First-principles data

With PBEsol, we obtain for K2Au2TiTe4 [C222, orthorhombic] a formation energy of -0.58 eV/atom. Calculations on AuS [C2/m] with HSE06+D3(BJ) (remark: doubtful: it includes the strain energy of another functional's geometry) yield a formation energy of -0.06 eV/atom. With r2SCAN, we obtain for Hf2OsAl3 [P6_3/mmc, hexagonal] a formation energy of -0.64 eV/atom. Calculations on Sn3S2Se [C2/c, monoclinic] with PET-OMAD-S (machine-learned potential) yield a formation energy of -0.45 eV/atom.